{"compound": "Sr3Sb2O8", "space_group": "R-3m", "method": "r2SCAN", "calculated energy gap [eV]": 3.35}
{"compound": "Ti3ZrSe8", "space_group": "R-3m", "method": "HSEsol", "calculated energy gap [eV]": 0.00}
{"compound": "AlGaBP3", "space_group": "Imm2", "method": "HSE06", "calculated energy gap [eV]": 1.54}
{"compound": "ZnSnSSe", "space_group": "P2/m", "method": "HSE06", "calculated energy gap [eV]": 0.00}